We ran isotropic Eliashberg theory in r2SCAN on Li5Ba3Cd2 (#127) and found that its superconducting temperature by isotropic Eliashberg theory in r2SCAN, with any correction for spin-orbit coupling is 0.8 K.